DFT results

| Compound | Symmetry | Case | Method | Remark | Total magnetic moment per cell [Bohr magnetons] | Highest spin moment of any atom [Bohr magnetons] |
|---|---|---|---|---|---|---|
| ordered Bi₂Se₁.₅Te₁.₅ | Cm | Ge-for-Bi substitution (GeBi) (site 3 of 4), 1 in 12 | hybrid DFT (HSE06) | doubtful | 0.500 | 0.067 |